At the DFT-PBEsol level, Hf₂Cu₂PbSiAs₂ [P4̄m2] shows a lowest optical phonon at the zone centre (negative if imaginary) of 57.50 cm⁻¹.
At the DFT-PBEsol level, Ag₄CuAuTa₂Te₈ [I4̄m2] shows a hole mass (harmonic mean over directions) of 0.392 m_e.
According to DFT-PBEsol, Ti₂FePd₉ [P4/mmm] has a bulk modulus of 204 GPa.
According to DFT-r2SCAN, Cu2CoSn [F-43m] has a volume of 13.3 Å³ per atom.
According to PET-OMAD-S (machine-learned potential), In₂GaAl₂N₅ [I4̄m2] has a formation energy of -0.67 eV per atom.
At the DFT-HSE06 level, Rb₃KZn₂Pb₂ [Pm] (on the lattice of Rb3KCd2Pb2) shows a theoretical band gap of 0.37 eV.
According to DFT (LDA), BaCaMg₄Sb₄ [Cmmm] (remark: doubtful: it includes the strain energy of another functional's geometry) has a formation energy of -0.68 eV per atom.
According to rev-vdW-DF2, Ge₂STe₃ [P3̄m1] (on the lattice of Hf2STe3) has a theoretical band gap of 0.00 eV.
At the MACE-MPA-0 (machine-learned potential) level, Ca₂Zr₂N₅ [P4/mmm] shows a formation energy of -0.77 eV per atom.
According to DFT-PBEsol, Ca₅Al₄Sn [P4/mmm] has a density of states within about 0.2 eV of the Fermi level of 0.451 states/eV per atom.
According to r2SCAN+rVV10, strontium zinc tungstate [Fm3̄m] has a formation energy of -2.76 eV per atom.
According to DFT-HSE06, BaHgSi [P6₃/mmc] has a theoretical band gap of 0.00 eV.